DFT results

ZrTaSi (P6̄2m) / PBEsol / V/N: 17.5 Å³ per atom